{"formula": "Ru2SrO6", "sg": "P6_3/mcm, no. 193", "xc": "r²SCAN", "1D u_rms(Sr) at 0 K [Å]": 0.042, "1D u_rms(Ru) at 0 K [Å]": 0.033, "1D u_rms(O) at 0 K [Å]": 0.057}